First-principles data

r2SCAN with hybrid band edges run on a-Zn₀.₆Y₀.₄O₁.₂/AlGaAs₂ (remark: a learned potential made the glass; this method failed its lab check) finished: conduction band offset ΔEc (positive if lower in AlGaAs₂) = -0.25 eV, valence band offset ΔEv (positive if lower in Zn₀.₆Y₀.₄O₁.₂) = 2.708 eV
r²SCAN run on BeTe (110)/α-FeSi₂ interface finished: interfacial energy per unit area (γ_int) = 2.00 J/m^2
r2SCAN+rVV10 with HSE06 band edges run on antifluorite Na₂O (110) covered by tetragonal ZnGeP₂ (110) finished: valence band offset ΔEv (positive if lower in Na₂O) = 2.58 eV, conduction band offset ΔEc (positive if lower in Na₂O) = 0.86 eV
r2SCAN+rVV10 run on fcc Co (110) deposited on orthorhombic La₃TaO₇ (110) finished: shortest film–substrate distance = 1.89 Å, interface dipole = 3.33 eV
r2SCAN+rVV10 run on tetragonal CuInSe₂ (110) deposited on tetragonal AlGaAs₂ (100) [zincblende (110)] finished: reversible work per unit area to separate the interface into two free surfaces = 1.55 J/m^2, shortest cross-interface distance d_min = 2.33 Å, interface dipole = 0.02 eV
r2SCAN+rVV10 run on tetragonal YB₄ (100) deposited on hexagonal Sc₂O₂S (0001) finished: shortest film–substrate distance = 2.19 Å, interface dipole = 0.10 eV
r2SCAN+rVV10 run on Co (0001)/BaO-terminated BaSnO₃ (001) interface (remark: the interface didn't stay intact; this method failed a lab check: a work of adhesion's change between two substrates) finished: reversible work per unit area to separate the interface into two free surfaces = 0.74 J/m^2, work of adhesion (capped at twice the metal surface energy) = 0.74 J/m^2, θc = 135 degrees
r2SCAN+rVV10 run on Ir (111)/Zr-terminated SrZrO₃ (010) interface finished: metal–substrate distance = 2.15 Å
r2SCAN+rVV10 run on trigonal CaMg₂Sb₂ (0001) deposited on rhombohedral InSe (0001) finished: work per unit area to separate the interface into two free surfaces = 0.32 J/m^2, shortest film–substrate distance = 3.05 Å, interface dipole = -0.27 eV
r2SCAN+rVV10 run on F-43m CdSe(110) on I-42d AgAlTe2(110) (remark: not checked against measurements) finished: valence band offset ΔEv (positive if lower in AgAlTe₂) = -0.74 eV, conduction band offset ΔEc (positive if lower in AgAlTe₂) = -1.40 eV
r2SCAN+rVV10 run on hexagonal NbSi₂ (10-10) deposited on thortveitite-type In₂Si₂O₇ (010) (remark: this method failed a lab check: work of separation) finished: work per unit area to separate the interface into two free surfaces = 2.50 J/m^2
r2SCAN+rVV10 with HSE06 band edges run on rhombohedral RbYS₂ (10-14) covered by orthorhombic Rb₂ZnCl₄ (010) finished: valence band offset ΔEv (positive if lower in RbYS₂) = -2.81 eV, conduction band offset ΔEc (positive if lower in RbYS₂) = -0.07 eV
r2SCAN+rVV10 with HSE06 band edges run on Td-WTe₂/single-layer SnO contact (remark: this method failed a lab check: a barrier's change between two contacts, against spectra) finished: Schottky barrier to the conduction band = 2.505 eV, Schottky barrier to the valence band = 1.484 eV
r2SCAN+rVV10 with HSE06 band edges run on hexagonal K₃As (0001) covered by ε-GaSe (0001) finished: valence band offset ΔEv (positive if lower in K₃As) = -1.17 eV, conduction band offset ΔEc (positive if lower in K₃As) = -0.12 eV
r2SCAN+rVV10 run on hexagonal LaGa₂ (10-11) deposited on tetragonal ScPO₄ (100) (remark: this method failed a lab check: work of separation) finished: work per unit area to separate the interface into two free surfaces = 1.11 J/m^2
r2SCAN+rVV10 with HSE06 band edges run on TiO₂ (101) [I4₁/amd] covered by trigonal La₂O₃ (0001) finished: valence band offset ΔEv (positive if lower in TiO₂) = 0.59 eV, conduction band offset ΔEc (positive if lower in TiO₂) = 2.27 eV
r2SCAN+rVV10 with HSE06 band edges run on hexagonal AlN (11-20) covered by tetragonal CaO₂ (001) finished: valence band offset ΔEv (positive if lower in AlN) = -0.79 eV, conduction band offset ΔEc (positive if lower in AlN) = -1.33 eV
r2SCAN+rVV10 run on bilayer of Sb₂TeSe₂ (remark: this method failed a lab check: work of separation) finished: energy per unit area required to separate the layers = 0.315 J/m^2
r2SCAN+rVV10 run on Cu(001) on Si3N4(0001) (α-silicon nitride structure) finished: metal–substrate distance = 1.60 Å
r2SCAN with HSE06 band edges run on β-Ga₂O₃ (001)/Ta₅Si₃ interface (remark: this method failed its lab check) finished: Schottky barrier to the conduction band = -0.04 eV, Schottky barrier to the valence band = 4.23 eV
r2SCAN+rVV10 run on orthorhombic ScAlN₂ (010) [wurtzite (10-10)] deposited on trigonal La₂O₃ (0001) finished: work per unit area to separate the interface into two free surfaces = 1.63 J/m^2, shortest film–substrate distance = 2.02 Å, interface dipole = -0.20 eV
r2SCAN+rVV10 run on P4/mmm TiAlN2(001) [rock salt (100)] on C2/m Ni3Sn4(001) finished: work per unit area to separate the interface into two free surfaces = 2.37 J/m^2, shortest film–substrate distance = 2.01 Å, ΔΦ (TiAlN₂ relative to Ni₃Sn₄) = -2.82 eV
r2SCAN+rVV10 run on P4/nmm LaOBr(001) on Im-3m Nb(110) (remark: this method missed its lab check) finished: bulk static dielectric constant of the film material along the film normal = 11.1, ion-clamped dielectric constant of the film's bulk crystal perpendicular to the film plane = 4.27
r2SCAN+rVV10 run on rhombohedral Sb (0001) deposited on pyrochlore Bi₂Ir₂O₇ (111) finished: work per unit area to separate the interface into two free surfaces = 0.98 J/m^2, shortest film–substrate distance = 2.59 Å, ΔΦ (Sb relative to Bi₂Ir₂O₇) = 0.17 eV